* ordered Hf$_{0.375}$Zr$_{0.625}$N (space group #187), ordered, space group P$\bar{6}$m2, 12% unlike pairs: revTPSS density of states within about 0.4 eV of the Fermi energy 0.260 states/eV per atom
* Cu$_{8}$NiPt$_{3}$ (space group #119): DFT (PBEsol) (remark: doubtful) density of states within about 0.4 eV of the Fermi energy 0.580 states/eV per atom
* Co$_{2}$CuO$_{2}$S$_{2}$ (space group #74): DFT (PBEsol) (remark: doubtful) density of states within about 0.4 eV of the Fermi energy 0.564 states/eV per atom
* pyrite-type As$_{2}$Pd: DFT (PBE) density of states within about 0.4 eV of the Fermi energy 0.271 states/eV per atom, Hill-averaged shear modulus G$_{H}$ 50.91 GPa, E$_{VRH}$ 132.5 GPa, C$_{11}$ 217.8 GPa, C$_{12}$ 57.77 GPa, C$_{44}$ 37.31 GPa
* HfO$_{4}$V (space group #109): DFT (PBEsol) density of states within about 0.4 eV of the Fermi energy 0.363 states/eV per atom, spin polarization near E$_{F}$ 98.44 %, largest local magnetic moment (spin contribution) 1.168 μB
* ZrWAlC (space group P-3m1), P3m1 order with 0% unlike pairs: DFT (r2SCAN) density of states within about 0.4 eV of the Fermi energy 0.347 states/eV per atom, E − E(P$\bar{6}$m2 ordering) 34.04 meV per atom
* pyrite PdSe$_{2}$, uniaxially strained by -1% along [111]: SCAN density of states within about 0.4 eV of the Fermi energy 0.533 states/eV per atom
* Ir2Co3AgAl6 (space group P-3m1): DFT (PBEsol) density of states within about 0.4 eV of the Fermi energy 0.447 states/eV per atom
* Pt12ZnAl3 (space group P4/mmm): DFT (PBE) density of states within about 0.4 eV of the Fermi energy 0.667 states/eV per atom
* AsBiSe$_{4}$ (space group #88): DFT (PBEsol) density of states within about 0.4 eV of the Fermi energy 0.493 states/eV per atom
* ordered W$_{0.75}$Mo$_{0.25}$Si$_{2}$ (space group #65): DFT (PBE) (remark: doubtful: the average over energy may be far from the value at the Fermi level itself, and can even change the other way) density of states within about 0.4 eV of the Fermi energy 0.130 states/eV per atom
* Ti3NbCo8 (space group R3m): DFT (PBE) density of states within about 0.4 eV of the Fermi energy 1.427 states/eV per atom
* PbSe (space group #221): DFT (PBEsol) (remark: doubtful) density of states within about 0.4 eV of the Fermi energy 0.389 states/eV per atom
* CuO$_{2}$Zn (space group #156): optB88-vdW+U density of states within about 0.4 eV of the Fermi energy 0.627 states/eV per atom
* ordered Hf$_{0.5}$Ti$_{0.5}$VO$_{4}$ (space group #35), (010) plane strained biaxially by -2%: DFT (PBEsol) density of states within about 0.4 eV of the Fermi energy 0.360 states/eV per atom, spin polarization near E$_{F}$ 85.86 %, largest local magnetic moment (spin contribution) 0.969 μB, elastic strain energy 17.71 meV per atom, average in-plane normal stress (+ tensile, − compressive) -13.73 GPa
* Al$_{2}$In$_{4}$N$_{5}$P (space group #8), (001) plane strained biaxially by +3.6%: r2SCAN+rVV10 density of states within about 0.4 eV of the Fermi energy 0.047 states/eV per atom
* GeNiPt (space group #6), (010) plane strained biaxially by +1.6%: DFT (PBEsol) density of states within about 0.4 eV of the Fermi energy 0.286 states/eV per atom
* Se$_{7}$TeV$_{3}$W (space group #156): PBE+D3(BJ) density of states within about 0.4 eV of the Fermi energy 0.404 states/eV per atom, spin polarization near E$_{F}$ -22.87 %, largest local magnetic moment (spin contribution) 0.876 μB
* Ti2CdSi (space group I4/mmm): DFT (PBEsol) density of states within about 0.4 eV of the Fermi energy 0.765 states/eV per atom, maximum zone-centre vibrational frequency of the computational cell 314.6 cm^-1, E − E(Pmmm ordering) 2.056 meV per atom
* LiO$_{5}$TiW (space group #38), uniaxially strained by -0.75% along [001]: DFT (PBEsol) (remark: doubtful) density of states within about 0.4 eV of the Fermi energy 0.302 states/eV per atom
* Mo2 Re1 Se8 W1 (space group P6̄m2), -1% biaxial strain in the (0001) plane: PBE+D3(BJ) (remark: doubtful: the average over energy may be far from the value at the Fermi level itself, and can even change the other way) density of states within about 0.4 eV of the Fermi energy 0.243 states/eV per atom
* Mo3ReS8 (space group Pmm2), -1% biaxial strain in the (010) plane: GFN1-xTB (tight binding) (remark: doubtful: it relaxed to a cell whose proportions differ from the given one's by over 8%) density of states within about 0.4 eV of the Fermi energy 0.264 states/eV per atom, elastic strain energy 2.050 meV per atom, average in-plane normal stress (+ tensile, − compressive) -1.838 GPa
* Pb2SiN4 (space group Cc): DFT (PBE) (remark: doubtful) density of states within about 0.4 eV of the Fermi energy 0.074 states/eV per atom
* S$_{10}$Sn$_{4}$Ta (space group #164): DFT (PBEsol) density of states within about 0.4 eV of the Fermi energy 0.164 states/eV per atom
* Cd6S3Se2Te (space group P4/mmm), at 8 GPa: PBE+D3(BJ) (remark: doubtful) density of states within about 0.4 eV of the Fermi energy 0.136 states/eV per atom
* Pt4S3Se3Te2 (space group Pm), +4.5% uniaxial strain along [100]: PBE+D3(BJ) density of states within about 0.4 eV of the Fermi energy 0.249 states/eV per atom, elastic strain energy 4.632 meV per atom, longitudinal stress in uniaxial tension (+) or compression (−) 1.557 GPa
* CrN$_{3}$NbTi (space group #164), ordered, space group P$\bar{3}$m1, 33% unlike pairs: TPSS density of states within about 0.4 eV of the Fermi energy 0.384 states/eV per atom, spin polarization near E$_{F}$ -7.90 %, largest local magnetic moment (spin contribution) 2.372 μB
* Be$_{2}$Os (space group #194), keeping the Be$_{2}$Fe lattice: SCAN density of states within about 0.4 eV of the Fermi energy 0.401 states/eV per atom
* Co$_{3}$NiSi$_{8}$ (space group #12): DFT (PBE) density of states within about 0.4 eV of the Fermi energy 0.277 states/eV per atom
* Al$_{8}$La$_{2}$Ni (space group #123), [001], [110] shear strain component = +2.25%: DFT (PBEsol) density of states within about 0.4 eV of the Fermi energy 0.396 states/eV per atom
* alpha-CNb$_{2}$ (space group #62), (001) plane strained biaxially by +2.25%: DFT (PBEsol) density of states within about 0.4 eV of the Fermi energy 0.492 states/eV per atom, elastic strain energy 19.36 meV per atom, average in-plane normal stress (+ tensile, − compressive) 10.07 GPa
* HfNbS$_{8}$Sn$_{2}$ (space group #8), (100) plane strained biaxially by +0.5%: PBE+D3(BJ) density of states within about 0.4 eV of the Fermi energy 0.217 states/eV per atom, elastic strain energy 0.380 meV per atom, average in-plane normal stress (+ tensile, − compressive) 0.687 GPa